DFT results

LDA run on zinc blende ZnS in F-43m, +2% (001) biaxial strain finished: low-frequency dielectric constant = 9 [measured: unstrained ZnS (β, F-43m): static permittivity 8.3]
PBEsol run on Zn₅S₃Se₂ in R3m finished: CBM effective mass = 0.14 mₑ